First-principles data

WC run on MgCd3Te4 [Amm2] finished: atomic volume = 34.3 Å³ per atom
HSE06 run on Ta2Tl [I4/mmm] finished: formation enthalpy = 0.29 eV per atom